Compound & Space group & Case & Theory & Density of states within about 0.2 eV of the Fermi level [states/eV per atom] \\
\hline
(001)-oriented orthorhombic Rh$_2$Ti surface & #62 & 15.6 Å film & PBEsol & 0.680 \\
(110)-oriented orthorhombic PdSi surface & - & 5.8 Å film & PBEsol & 0.468 \\
(010)-oriented monoclinic CoZr$_2$Si$_2$ surface & #12 & 5.8 Å film & r²SCAN & 0.856 \\
(10$\bar{1}$0)-oriented hexagonal InPdHf surface & #189 & 13.1 Å film & LDA & 0.708 \\